Simulation summary

Crystal	Symmetry	Case	Functional	Remark	Result
beta-Ga2O3	C2/m	C on O's site next to S on O's site, charge 0, on the O site with 3 Ga at 1.84 to 1.94 Å, atom: S with 1 C at 1.78 Å and 3 Ga at 2.23 to 2.29 Å, part of the defect	PBEsol ΔSCF on r2SCAN geometries	such values missed their lab check, which had only other elements	ΔE_B(S 2p) relative to S_O (q = 0) 1.77 eV
a-HfO₂/ML-WS₂	-	S atom (bonded to 3 W at 2.36 to 2.38 Å; 3.2 Å from the defect's centre; 1.4 Å into the monolayer WS2 from the other interface) at an S vacancy (charge -1; spin moment 1 μB; 1.5 Å into the monolayer WS2 from the interface) in a stack	PBEsol ΔSCF on HSE06+D3(BJ) geometries	atoms' shifts narrowly missed their lab check; one small model of the interface; the mean of any spin-split line	chemical shift of the S 2p line relative to its mean in defect-free monolayer WS₂ -0.59 eV